Task: estimate the r2SCAN+rVV10 result for a 4-atom Nb cluster on θ-TaN(0001), with a full layer of NH in the places of the next N (unreacted with the surface) (remark: this method missed its lab check; a larger cell may hold a lower, longer shape; rests on an intact structure that is metastable against reacting with the surface; the program warned about an electronic state; the slab's magnetism may be an artefact; an idealized termination).
Answer: energy of the heaped or upright form less the flat-lying form -3.22 eV

Task: estimate the PBEsol on rescaled r2SCAN geometries result for an isolated [001] wire in vacuum, 0.43 nm in diameter, of Al3Ti (space group I4/mmm) (D0₂₂ phase, 8 atoms per 1D unit cell, Al6Ti2) (remark: partly reconstructed from the ideal cut).
Answer: density of states at the Fermi level 0.556 states/(eV atom)

Task: estimate the LAK on r2SCAN geometries result for an O atom (bonded to 1 In, 2 Ga and 1 Zn; 3.52 Å from the defect) at an O vacancy (charge 0; the missing O was bonded to 2 In and 1 Ga; nearest metals Ga at 1.5 Å, In at 1.7 Å, In at 2.2 Å, Ga at 3.3 Å and Ga at 3.5 Å) in amorphous InGaZnO_x (In/Ga/Zn molar ratio 1/1/2) (remark: such values missed their lab check; a learned potential made the glass).
Answer: quadrupole coupling C_Q of ¹⁷O 2.93 MHz

Q: What does r²SCAN give for a Si dangling bond (backed by three Si) with added O near the interface of nitrided SiO2 on Si(001) (1.4 Å into the Si from interface 1) (remark: one site in one model; shallow levels aren't counted; a lower structure may be missing; the passivant also bonds to other atoms)?
A: The stable charge across the gap of Si is -1 e.